Computed values

the formation of the CO⁺/IrH(CO)3⁻ ion pair in electron collisions with free IrH(CO)4 molecules was studied in B2GP-PLYP-D3(BJ)//ωB97X-D3(BJ) (remark: not checked against measurements), where its E_th (thermochemical, 0 K) equals 13.91 eV. Within r2SCAN+rVV10, the antipolar Pbca phase of HfO2 with 6.25% of the cations replaced by Al, another 3.12% by Si and 1.56% of the O atoms removed for charge compensation (cell and ions relaxed to zero stress, single Hf29Al2SiO63 SQS cell) (remark: not checked against measurements) is found to have a relative energy with respect to the ferroelectric Pca2_1 phase of 4.8 meV per formula unit. Within r2SCAN+rVV10, the reaction C2H4(g) → C2H4* (addition to dangling bonds; one C atom bonds to each site) at two neighbouring rebonded atoms at a step's foot (bare Si and bare Si) on adsorbate-free Si(001)-2×1 with SB steps in the rebonded configuration (4.73 nm² simulation cell) (remark: not checked against measurements; a structure isn't fully relaxed; the steps were kept buckled, though a level form with spins is lower in some methods) is found to have an energy change on going from the separated reactants to the product of -2.62 eV. A C atom (in C6H15O3Si; bonded to 2 H, O and C; one of 3 alike) of the adsorbed product of the step O-H* + Si(OEt)4 → O-Si(OEt)3* + EtOH on hydroxylated α-Al2O3(0001), with 15.3 bridging OH per nm² (coverage 0.73 per nm²) was studied in PBEsol ΔSCF on r2SCAN+rVV10 geometries (remark: not checked against measurements; the product may have lower forms), where its core-level C 1s binding-energy shift (relative to C bonded to 2 H, O and C in gaseous Si(OEt)4) equals -0.72 eV. Within scalar-relativistic r2SCAN, an isolated pair of neutral N and Cr atoms (lowest electronic state found, positive if the Cr end is positive) is found to have a μ at 0.1 Å separation of -1.04 D, a μ at 0.125 Å separation of -1.43 D, a μ at 0.15 Å separation of -1.62 D, a μ at 0.2 Å separation of -1.63 D, a μ at 0.25 Å separation of -1.33 D and a μ at 0.3 Å separation of -1.20 D. Ga6Y (P4/nbm) (r2SCAN-optimized geometry) was studied in PBEsol + Boltzmann transport with a constant relaxation time (remark: the same calculation in r2SCAN missed its lab check on Hall coefficients for a constant mean free path; so anisotropic that a polycrystal's value can lie far from the mean), where its low-field Hall coefficient R_0 for H ∥ a at T = 295 K equals -4.71 ×10⁻¹⁰ m³/C, its low-field ordinary Hall coefficient R_H at 295 K for B ∥ c equals -0.152 ×10⁻¹⁰ m³/C and its orientation-averaged normal Hall coefficient at 295 K (low field, negative for n-type conduction) equals -3.19 ×10⁻¹⁰ m³/C. Si-O cleavage by aqueous HF/HCl in a Si(OH)2F-OSiH3 cluster representing SiO2 (associative reaction path, 1 M etchant as a preformed complex, 3 added explicit waters) was studied in B3LYP-D4/C-PCM (remark: this method missed its lab check), where its Gibbs free energy at 25 °C of the upper point relative to the lower point (points taken from the ωB97M-V barrier) equals 48.1 kJ/mol. A Zn atom (bonded to 4 O; 3.65 Å from the defect) at an O vacancy holding two H (charge 0; as two H on metals; the missing O was bonded to 2 Ga and 1 Zn; nearest metals Zn at 1.7 Å, Ga at 2.0 Å, Ga at 2.7 Å, Zn at 2.8 Å and Zn at 3.5 Å) in amorphous InGaZnO4 with a low mass density of 5.24 g cm⁻³ was studied in r2SCAN (remark: not checked against measurements; a learned potential made the glass; includes a lasting rearrangement of the glass; with the core hole its sign may differ), where its initial-state chemical shift of the Zn 1s binding energy from its mean in the defect-free film equals -0.80 eV and its ΔE_B(Zn 1s, initial state) with respect to the same site in the defect-free cell equals 0.07 eV. Within r2SCAN+rVV10, fluorinated wz-ZnO(10-10) (11.9 F/nm²) with adsorbed N2O (molecular adsorption, coverage 0.75 nm⁻²) (remark: the surface is metastable, as it has a lower form) is found to have a deformation energy of the surface of 0.09 eV, an adsorbate deformation energy of 0.00 eV, an interaction energy between the deformed adsorbate and the deformed surface of -0.46 eV, a nonlocal correlation contribution to the adsorption energy (dispersion) of -0.18 eV, a ΔZPE_ads of 0.02 eV and a highest harmonic wavenumber of the adsorbate of 2353 cm-1. Sc on Au's site in Au (Fm-3m) was studied in r2SCAN (remark: the same calculation in PBEsol missed its lab check), where its one third of the trace of the isotropic elastic dipole tensor, Tr(P)/3 (positive if the defect expands the lattice) equals 1.7 eV. Within rev-vdW-DF2//r2SCAN+rVV10, the reaction H* + H* → H2(g) (recombinative desorption) with one atom from each of two neighbouring top atoms that aren't dimerised (GeH-H and GeH-H) on Ge(001)-(2×1):H (2.56 nm² simulation cell) (remark: r2SCAN+rVV10 missed its lab check on barriers; a lower path may exist) is found to have a forward reaction barrier, E_a,fwd of 1.83 eV and an E_a,rev (from adsorbed products) of 1.97 eV. Within r2SCAN+rVV10, a 5-atom Ru cluster on bare TiC(100) (lowest heaped or upright form) is found to have a shortest Ru-Ru internuclear distance in the cluster of 2.53 angstrom, a min. distance to a surface carbon atom of 2.07 angstrom, a q_B(cluster) of 0.31 e, a cluster net spin magnetic moment from Hirshfeld analysis of 2.0 μB and a cluster adhesion energy referenced to the unrelaxed gas-phase cluster in its supported shape (positive means bound) of 12.10 eV. A beryllium-on-silicon substitution (Be_Si) in 4H-silicon carbide (2b site, 4-fold coordinated by C, average neighbour distance 1.89 Å, at the chemical potentials giving the lowest formation energy, μ_Be = -0.43 eV and μ_Si = -0.59 eV referenced to the elements) was studied in r2SCAN with HSE06 band edges + a polaron self-interaction correction (remark: a lower state may be missing; not checked against measurements), where its formation energy at the VBM for charge state -1 equals 4.50 eV. Within r2SCAN-D4//ωB97X-D3(BJ), the gas-phase dissociative ionization e⁻ + TaO2Cl → TaOCl⁺ + O + 2 e⁻ (remark: not checked against measurements) is found to have an E_th (thermochemical, 0 K) of 14.95 eV. the dissociation of adsorbed CH3C(C)C(C)CH2 into adsorbed CH2C(C)C(C)CH2 and H on Ru(10-15) was studied in optB88-vdW//rev-vdW-DF2 (remark: the same calculation in rev-vdW-DF2 missed its lab check), where its activation energy from the adsorbed reactant equals 0.86 eV. Within PBE0-D3(BJ), gaseous HfCp2Br2 is found to have a dipole moment of the molecule, μ of 4.77 D, a highest occupied molecular orbital eigenvalue, ε_HOMO of -6.82 eV, a calculated E_gap (HOMO-LUMO) of 5.11 eV, a ZPE correction to the electronic energy of 450.7 kJ/mol, a standard molar entropy at 298 K of 493 J/(mol K) and a strongest infrared absorption peak, harmonic wavenumber of 836 cm-1.